Calculations on the (100) surface of Cd2HgS2Te (Imm2) (12.9 Å film) with LDA yield an electron affinity (EA) of 4.73 eV.

With optB86b-vdW, we obtain for a sheet of Pt3PdSe8 (R-3m) (2 layers) an electron affinity (EA) of 5.11 eV.

Calculations on a (110) film of Sr2AuBi (about 8 Å thick, with As for the outermost Bi) with LDA yield an electron affinity (EA) of 3.07 eV.

Calculations on the (111) surface plane of Br6 Rb2 Re1 (#225) (12.1 Å film) with optPBE-vdW (remark: not the ground state) yield an electron affinity (EA) of 4.50 eV.

Calculations on the (100) surface plane of Hg1 Pb2 S3 (#12) (12.0 Å film) with LAK yield an electron affinity (EA) of 3.20 eV.

With PBEsol, we obtain for the (100) surface plane of Ag2 K1 O4 V1 (#121) (14.5 Å film) an electron affinity (EA) of 4.20 eV.

With r²SCAN, we obtain for the (100) surface plane of Pb4 S5 Sn1 (#87) (4.6 Å film) an electron affinity (EA) of 4.05 eV.

With HSE06, we obtain for the (11-20) surface plane of Ca1 Ge1 Zn1 (#194) (8.5 Å film) an electron affinity (EA) of 3.16 eV.

Calculations on the (11-20) surface plane of Ba1 Bi1 Li1 (#194) (5.0 Å film) with vdW-DF-cx yield an electron affinity (EA) of 1.70 eV.

With LDA, we obtain for the (010) surface plane of ordered CdSe0.5Te0.5 (#26) (7.7 Å film) an electron affinity (EA) of 4.50 eV.

Calculations on the (010) surface plane of Ba1 Cu1 Se3 Y1 (#11) (8.2 Å film) with r²SCAN yield an electron affinity (EA) of 2.82 eV.

With PBEsol, we obtain for the (110) surface plane of Mg1 O4 S1 (#141) (9.3 Å film) an electron affinity (EA) of 2.77 eV.

With HSEsol+SOC, we obtain for the (110) surface plane of Ge1 Hg1 Sr2 (#225) (5.5 Å film) an electron affinity (EA) of 2.74 eV.

With LDA, we obtain for the (11-20) surface plane of Mg1 Pb1 S2 (#166) (3.9 Å film) an electron affinity (EA) of 2.98 eV.

Calculations on the (11-20) surface plane of Au1 P1 Sr1 (#194) (6.5 Å film) with r²SCAN yield an electron affinity (EA) of 3.71 eV.

Calculations on the (001) surface plane of scheelite GdVO4 (8.5 Å film) with r²SCAN yield an electron affinity (EA) of 4.31 eV.